LDA run on wurtzite GaN co-doped with Ca (33.3% of cation sites) and Ta (16.7% of cation sites), stress-free, one quasi-random Ga24Ca16Ta8N48 cell, single domain (remark: the same calculation in r2SCAN+rVV10 missed its lab check; uncertain, as one strain is very soft) finished: piezoelectric constant d31 = -10.3 pm/V, piezoelectric constant d15 = -7.0 pm/V